Calculated properties

* Ga$_{4}$BPAs$_{4}$ (Imm2), -1% biaxial strain in the (100) plane: PET-OMAD-S (machine-learned potential) energy relative to the unstrained cell 2.176 meV/atom, mean in-plane stress, positive in tension -1.723 GPa
* S (P3221), +0.5% uniaxial strain along [0001]: PET-OMat-S+D3(BJ) (machine-learned potential) energy relative to the unstrained cell 0.218 meV/atom, uniaxial stress, positive in tension 0.617 GPa
* PtAuAg2 (R-3m), +2.4% uniaxial strain along [0001]: GGA-PBEsol (remark: doubtful) energy relative to the unstrained cell 4.789 meV/atom
* orthorhombic SrCuO$_{2}$, -2% uniaxial strain along [010]: MACE-MPA-0 (machine-learned potential) energy relative to the unstrained cell 2.129 meV/atom, uniaxial stress, positive in tension -2.436 GPa